crystal, case, theory, "d(C_ads–Ru_surf), shortest [angstrom]", elevation of the precursor's Ru above the highest non-hydrogen atom of the undisturbed layer [angstrom], net Bader charge of the adsorbed molecule [e]
clean Ru(0001) surface, "bis(ethylcyclopentadienyl)ruthenium adsorbed on a full inhibitor layer of isopropanol (bound by iPrOH → C3H7O* + ½ H2; 3.8 per nm²), less one molecule per cell,, in-plane cell area 1.57 nm²", r2SCAN+rVV10, 2.39, 0.7, -0.07